With PBEsol on r²SCAN+rVV10 geometries, we obtain for an unsupported 6-cation-layer (001) slab cleaved from ferroelectric o-HfO₂ (Pca21) (polar axis c, 1×2 cell, with 2 × (OH⁻ added on the positive face and H⁺ added on the negative face), doped with 2 Dy for Hf and 1 O vacancy per 52 Å² cell, dopants in the middle layers) (remark: not checked against measurements; the doped film is only metastable) a solution energy (taking up bixbyite Dy2O3 and giving off monoclinic HfO2) of -0.176 eV per Dy.